First-principles data

## amorphous In-Ga-Zn oxide (In:Ga:Zn = 1:3:6), Ga atom (bonded to 4 O; 2.86 Å from the defect) at interstitial H (charge -1; as H on metal; nearest metals Zn at 1.7 Å, Zn at 1.7 Å, Ga at 2.9 Å, Zn at 3.1 Å and Ga at 3.4 Å)
DFT (r2SCAN) results
remark: not checked against measurements; a learned potential made the glass; usually not the lowest form at this charge; without the cell's charged background, about 0.2 eV higher per unit of positive charge; with the core hole its sign may differ
initial-state Ga 1s binding-energy shift (relative to its element's mean in the defect-free film): 0.00 eV
initial-state Ga 1s binding-energy shift (relative to the same atom without the defect): -0.02 eV

## a-InGaO (In:Ga = 1:5), Ga atom (bonded to 5 O; 3.52 Å from the defect) at an O vacancy holding one H (charge -1; as H on metal; the missing O was bonded to 1 In and 2 Ga; nearest metals Ga at 1.7 Å, In at 1.8 Å, Ga at 2.2 Å, Ga at 3.2 Å and Ga at 3.3 Å)
DFT (r2SCAN) results
remark: such values missed their lab check; a learned potential made the glass; metals trap two of the electrons, and in HSE06 such forms are almost never as stable as charge +1
quadrupole coupling C_Q of ⁷¹Ga: 17.4 MHz
field-gradient asymmetry η: 0.37

## gas-phase ligand exchange SiH(CH3)3 + Si(CH3)3(N(CH3)2) → SiH(CH3)2(N(CH3)2) + Si(CH3)4
transition-state theory with Eckart tunneling on PBE0-D3(BJ)//ωB97X-D3(BJ) results
remark: not checked against measurements
log10 of the rate constant in cm³ molecule⁻¹ s⁻¹ (100 °C, high-pressure limit): -49.8
log10 of the rate constant in cm³ molecule⁻¹ s⁻¹ (200 °C, high-pressure limit): -43.0
log10 of the rate constant in cm³ molecule⁻¹ s⁻¹ (300 °C, high-pressure limit): -38.5
log10 of the rate constant in cm³ molecule⁻¹ s⁻¹ (400 °C, high-pressure limit): -35.3

## otherwise adsorbate-free Ge(001)-2×1 at −1.5% in-plane strain, reaction BH2* → BH* + H* (decomposition of an adsorbed fragment; the group's H moves to a surface Ge atom that is three or more bonds from its site, and its B atom bonds to a surface Ge atom that is two bonds from its site) at the two atoms of one dimer (Ge-BH2 and Ge-H), 2.48 nm² surface cell
RPBE//r2SCAN+rVV10 results
remark: not checked against measurements; a state with two lone dangling bonds may have a lower, spin-polarized form; the surface rearranged as it relaxed
reaction energy: 0.76 eV

## bare, unpassivated (-111) surface of the monoclinic polymorph of ZrO2, Cl atom (bonded to Si, and to Zr of the surface; one of 2 alike) of intact adsorbed SiCl4, 0.75 nm⁻² coverage
r2SCAN+rVV10 results
remark: at best metastable, as a reacted form is lower
bond length Cl-Si: 2.20 Å
bond length Cl-Zr (to the surface): 2.90 Å
height above the adsorbate-free surface's top heavy atom: 1.3 Å

## HZO in Pc, No. 7, pair made of a N-on-O substitution and a Sc-on-Hf substitution, polar orthorhombic phase, Hf and Zr in alternate (001) planes, charge 0, on the O site with 2 Hf at 2.04 to 2.13 Å and 1 Zr at 2.17 Å, atom: Sc with 6 O at 2.02 to 2.26 Å and 1 N at 2.21 Å, part of the defect
HSE06 ΔSCF on r2SCAN geometries results
remark: such values missed their lab check, which had only other elements
core-level Sc 2p binding-energy shift (relative to Sc on Hf's site at charge -1): -0.46 eV

## Rh(acac)2* → Rh(CH3C(O)CHC(CH2)O)(acac)* + H* on Rh(100), acac: acetylacetonate
r2SCAN+rVV10//rev-vdW-DF2 results
remark: this method puts whole depositions too far uphill
reaction energy (each species adsorbed separately): -0.43 eV

## polar orthorhombic (Pca21) Hf0.25Zr0.75O2 with Ti on 6.25% of the cation sites, stress-free, one quasi-random Zr23Hf7Ti2O64 cell, uniform polarization reversal through the tetragonal structure
r2SCAN+rVV10 results
remark: this method missed its lab check; real films switch at far lower fields
intrinsic coercive field from the path's steepest slope (forward): 9.9 MV/cm
intrinsic coercive field from the path's steepest slope (backward): 11.6 MV/cm